Calculated properties

Compound & Case & Method & Remark & Result \\
\hline
diffusion of O along the Rh(111)–TaN(0001) coincidence boundary, with N-terminated WC-type TaN & matched at 16:13 surface cells, rotated by 13.9°, TaN strained by 1.5% and 1.5% & RPBE & the same calculation in r2SCAN missed its lab check; an idealized interface & migration barrier of the interstitial O (along [-101]) 1.23 eV; migration barrier of the interstitial O (along [1-21]) 1.23 eV \\
O diffusion in bulk Ir & - & r2SCAN+rVV10 & the same calculation in r2SCAN missed its lab check & migration barrier of the interstitial O 2.59 eV \\
interfacial diffusion of O along the Ti-terminated Ir(111)–TiN(111) coincidence boundary & matched at 16:13 surface cells, rotated by 13.9°, TiN strained by 0.8% and 0.8% & RPBE & the same calculation in r2SCAN missed its lab check; an idealized interface & migration barrier of the interstitial O (along [-101]) 1.43 eV; migration barrier of the interstitial O (along [1-21]) 1.43 eV \\
O transport along the coincidence interface of Rh(111) with β-Si$_{3}$N$_{4}$(0001) & matched at 25:3 surface cells, rotated by 30°, Si3N4 strained by 2% and 2% & RPBE & the same calculation in r2SCAN missed its lab check; an idealized interface; metastable, as the host can rebuild around the defect & migration barrier of the interstitial O (along [-101]) 1.59 eV; migration barrier of the interstitial O (along [1-21]) 1.59 eV \\
O diffusion along the Σ13 (510)[001] STGB in bcc W & - & RPBE & the same calculation in r2SCAN missed its lab check & migration barrier of the interstitial O (along [001]) 0.78 eV; migration barrier of the interstitial O (along [1-50]) 3.25 eV \\